First-principles data

LDA run on CoRu (space group #166) (remark: not the ground state) finished: mean density of states in a window of roughly ±0.2 eV centred on EF = 1.378 states/eV per atom, mean magnitude of the group velocity on the Fermi surface = 4.079 10⁵ m/s
PBE+D3(BJ) run on TaMoS4 (space group P-3m1), -0.8% biaxial strain in the (10-10) plane finished: elastic strain energy = 1.184 meV per atom, mean in-plane stress (negative in compression) = -1.142 GPa
revPBE run on PtTe2, 2D sheet, both in-plane lattice constants changed by +4% finished: valence band maximum below the vacuum level = 4.74 eV
MACE-MPA-0 (machine-learned potential) run on ScTi3C4 (space group #65) (remark: without LO-TO splitting) finished: ω_max(Γ) = 704 1/cm
PBEsol run on MgCdCl4, 2D sheet finished: lattice parameter along the a axis = 3.702 Å, length of lattice vector b = 6.443 Å, mean distance to the closest neighbouring atom = 2.529 Å, out-of-plane distance between the outermost atoms = 2.850 Å, minimum distance from Cl to its nearest neighbors = 2.508 Å, maximum distance from Cl to its first-shell neighbors = 2.622 Å
PBE run on SnSi9 (space group #119) finished: formation energy = 0.06 eV per atom
EAM (force field) run on TiTaW2Co12 (space group #38), (001)-plane biaxial strain: -1.5% finished: cell volume per atom = 12.2 A^3/atom
LDA+U run on Hf3VS8 (space group P-3m1), -2% biaxial strain in the (0001) plane finished: total magnetic moment per atom = 0.10 Bohr magnetons per atom